MgCd2S2Te (P3m1), +4.5% biaxial strain in the (0001) plane by DFT (PBEsol) => minimum optical phonon frequency ω_min at the Γ point (imaginary modes negative) 34.98 cm^-1
trigonal GaSnSe3 (P-31m, #162), under biaxial strain of +0.75% in the (0001) plane by rVV10 => minimum optical phonon frequency ω_min at the Γ point (imaginary modes negative) 28.95 cm^-1
tetragonal LaAgOSe (P4/nmm, #129), uniaxial strain ε = -2% along [001] by r2SCAN meta-GGA => minimum optical phonon frequency ω_min at the Γ point (imaginary modes negative) 44.80 cm^-1, average high-frequency dielectric constant 6.763, direction-averaged n(0) 2.600
tetragonal Hf4ZrN4 (I4/m, #87) by SevenNet-l3i5 (machine-learned potential) => minimum optical phonon frequency ω_min at the Γ point (imaginary modes negative) 105.3 cm^-1
D022 TaPd3 (I4/mmm, #139) by DFT-LDA => minimum optical phonon frequency ω_min at the Γ point (imaginary modes negative) 135.8 cm^-1
hexagonal TiRuAl (P-62m, #189) by DFT (PBEsol) => minimum optical phonon frequency ω_min at the Γ point (imaginary modes negative) 81.02 cm^-1
AgCNTe (Pnnm) by PET-OMat-S (machine-learned potential) => minimum optical phonon frequency ω_min at the Γ point (imaginary modes negative) 17.88 cm^-1
trigonal InGa5As3Sb3 (P3m1, #156), under biaxial strain of +1.6% in the (0001) plane by PET-MAD-S 1.6 (machine-learned potential) => minimum optical phonon frequency ω_min at the Γ point (imaginary modes negative) 31.94 cm^-1
γ-TiCu by SevenNet-l3i5 (machine-learned potential) => minimum optical phonon frequency ω_min at the Γ point (imaginary modes negative) 153.6 cm^-1
Sc2MgSi2 (P4/mbm) by DFT (PBEsol) => minimum optical phonon frequency ω_min at the Γ point (imaginary modes negative) 158.2 cm^-1, phonon-induced electrical resistivity parallel to the basal plane at 300 K 41.92 micro-ohm cm, c-axis electron-phonon resistivity at 300 K 30.56 micro-ohm cm, λep 0.238, mean free path of electrons at 300 K 7.981 nm
tetragonal MoTaO4 (P-42_1m, #113) by CHGNet 0.3.0 (machine-learned potential) (remark: doubtful: it relaxed to a cell whose proportions differ from the given one's by over 8%) => minimum optical phonon frequency ω_min at the Γ point (imaginary modes negative) 94.31 cm^-1
tetragonal Co4NiPtGa6 (I4/mmm, #139), under 15 GPa by DFT (PBEsol) => minimum optical phonon frequency ω_min at the Γ point (imaginary modes negative) 85.79 cm^-1